First-principles data

- surface of dried amorphous SiO2, with exposed Si atoms under strain and 1.4 free OH per square nanometre, surface Si atom (bonded to 3 O, and to C of the adsorbate; 1.3 Å below the adsorbate-free surface's top heavy atom) beside reacted CO (inserted into a surface Si-O bond), adsorbate coverage of 0.69 per nm²: PBEsol ΔSCF on r2SCAN+rVV10 geometries (remark: its lab check passed, but had no case like this; one small patch, and a learned potential made the glass; the surface is metastable, as it has a lower form; other products may be lower) core-level Si 2p3/2 binding energy (from the vacuum level of the adsorbate-free surface, calibrated to one measured line) 108.59 eV, core-level Si 2p3/2 binding-energy shift (relative to the substrate's own line) 0.02 eV
- a-HfO2 (6.7 OH/nm²), tetrakis(dimethylamido)hafnium adsorbed on a full inhibitor layer of hexamethyldisilazane (bound by SiMe3(NHSiMe3) + H* → SiC3H9* + SiC3H11N; 2.5 per nm²), 1.19 nm² periodic slab, gas held at 10 Pa: transition-state theory on ωB97M-V//r2SCAN+rVV10 (remark: not checked against measurements; one patch of a glass that a learned potential made; with estimated vibrations) log10 of the equilibrium fractional coverage by the intact molecule, ignoring reactions (250 °C) -7.3
- pre-reactive complex in the gas-phase reaction of MoOF4 with Si(NH2)4 to form MoO(NHSi(NH2)3)F3 and HF, singlet; second reactant: a molecular model of an amino group; surface modeled: silicon nitride: PW6B95-D3(BJ)//ωB97X-D3(BJ) (remark: not checked against measurements) enthalpy at 298 K relative to the separated reactants -97.8 kJ/mol
- bare TiSi2(001) in the C54 phase, reaction HfCl4 → HfCl3* + Cl* at a full inhibitor layer of bis(dimethylamino)dimethylsilane (bound by SiMe2(NMe2)2 → SiC4H12N* + C2H6N*; 1.3 per nm²), 1.57 nm² periodic slab, gas held at 10 Pa: transition-state theory on r2SCAN+rVV10 (remark: not checked against measurements; from a constrained structure, not a true saddle; other bonds change too; the rate leaves out the wait in a deeper state, so may be far too fast; the slab has a lower form; the top may be a constrained point on the way into the layer; with estimated vibrations) log10 of the net rate per site in s⁻¹, ignoring competing reactions (150 °C) 2.8, log10 of the net rate per site in s⁻¹, ignoring competing reactions (250 °C) 2.2, log10 of the net rate per site in s⁻¹, ignoring competing reactions (350 °C) 1.8
- gas-phase reaction [Zr(OiPr)4]2 → 2 Zr(OiPr)4: a collision-limit estimate on ωB97M-V//PBE0-D3(BJ) (remark: not checked against measurements) log10 of an upper bound on the high-pressure rate constant in s⁻¹ (200 °C) 6.3, log10 of an upper bound on the high-pressure rate constant in s⁻¹ (300 °C) 9.3, log10 of an upper bound on the high-pressure rate constant in s⁻¹ (400 °C) 11.5
- a-InGaZnO (In:Ga:Zn = 2:1:2), O atom (neighbours In at 2.06 Å (which has 4 O), In at 2.09 Å (5 O), In at 2.25 Å (6 O), In at 2.54 Å (7 O); 2.5 Å from the defect) at an O vacancy holding one H (charge +1; as H on metal; the missing O was bonded to 3 In; nearest metals In at 2.1 Å, In at 2.1 Å, In at 2.6 Å, In at 3.3 Å and Zn at 3.5 Å): r²SCAN (remark: not checked against measurements; a learned potential made the glass; without the cell's charged background, about 0.2 eV higher per unit of positive charge; with the core hole its sign may differ) initial-state O 1s binding-energy shift (relative to its element's mean in the defect-free film) 0.68 eV, initial-state O 1s binding-energy shift (relative to the same atom without the defect) 0.51 eV
- aqueous cleavage of the Si-H bond of Si(SiH3)3-H (a cluster model of silicon) by HF with HCl, extra explicit H2O: 3, etchant: 1 mol/L, preassociated, pathway: direct, no adduct: ωB97M-V/C-PCM//B3LYP-D4 (remark: this method missed its lab check) Gibbs energy barrier at 25 °C (largest rise from the reactants or any minimum reached first) 107.8 kJ/mol, log10 of the Eyring rate per bond in s⁻¹ (25 °C, 1 mol/L of preassociated etchant) -6.1
- elementary step cyclo[CCHCH(O)CHCH]* → cyclo[CCCH(O)CHCH]* + H* on the Ru(10-11) surface: harmonic transition-state theory on r2SCAN+rVV10//rev-vdW-DF2 (remark: the same calculation in rev-vdW-DF2 missed its lab check on barriers) log10 of the forward rate constant in s⁻¹ (200 °C) 4.9, log10 of the forward rate constant in s⁻¹ (300 °C) 6.4, log10 of the forward rate constant in s⁻¹ (400 °C) 7.4, log10 of the backward rate constant in s⁻¹ (300 °C, per site at unit coverages) 7.2